Simulation summary

Q: What does HSE06 at r2SCAN's lattice give for Ge on Y's site next to interstitial H in cubic Y2O3 (Ia-3) (charge 0, C1 symmetry)?
A: The length of the defect's H-O bond is 0.992 Å.

Q: What does r2SCAN on HSE06 geometries give for Cd on Ga's site next to Mg on Ga's site in wurtzite GaN (P63mc) (charge -1, spin 1/2, about Cs symmetry, nucleus: Ga with 4 N at 1.91 to 1.95 Å, 1.91 Å from the atom with the most spin, mean of 2 alike)?
A: The ⁶⁹Ga quadrupolar coupling constant C_Q is 8.34 MHz and the Voronoi spin population of the atom is -0.006 electrons.

Task: estimate the HSE06 hybrid DFT result for a V_O–2H complex near the Al2O3/GaN(0001) interface (1.1 Å into the amorphous Al2O3 from interface 1, the Ga face, (0001), of GaN against Al2O3) (remark: one site in one model; not checked against measurements).
Answer: binding energy (positive if bound) relative to 2 separate atoms of interstitial H 5.1 Å into the amorphous Al2O3 (Fermi level at the CBM of GaN) 1.23 eV

Task: estimate the HSE06 hybrid DFT result for a Ca-for-Al substitution adjacent to a Zr-for-Al substitution in AlN (charge -1, spin 1/2, about Cs symmetry, nucleus: Al with 4 N at 1.87 to 1.92 Å, 3.0 Å from the atom with the most spin) (remark: the isotropic part lacks core polarization).
Answer: ²⁷Al Fermi contact coupling A_iso 33.2 MHz and ²⁷Al dipolar hyperfine coupling b (A_∥ = a_iso + 2b) 0.60 MHz